DFT results

- Mg- and W-codoped o-Hf₀.₅Zr₀.₅O₂ (Pca2₁), Mg at 6.25% and W at 6.25% of the cation sublattice, σ = 0, one Hf₁₄Zr₁₄Mg₂W₂O₆₄ SQS supercell, coherent polarization reversal with polar/spacer layer exchange: HSE06 on r2SCAN+rVV10 geometries (remark: another path to the same state is lower) calculated band gap (at the transition state) 4.32 eV
- Si3N4 on the polar faces of Al0.25Ga0.75N, interstitial H (charge -1; 5.4 Å into the amorphous Si3N4 from the interface at the N face (000-1) of Al0.25Ga0.75N; nearest its centre are H at 0.0 Å, Si at 1.4 Å and H at 1.7 Å) in a stack: PBEsol on HSE06 geometries (remark: atoms' shifts narrowly missed their lab check; one small model of the interface; includes a wider rearrangement of the stack) initial-state Si 2p binding-energy shift caused by the defect (one atom 3.1 Å from the defect's centre, the lower in value of 2 sorts there) -0.41 eV, initial-state Si 2p binding-energy shift caused by the defect (one atom 3.1 Å from the defect's centre, the higher in value of 2 sorts there) -0.09 eV, initial-state Si 2p binding-energy shift caused by the defect (one atom 3.3 Å from the defect's centre) -0.22 eV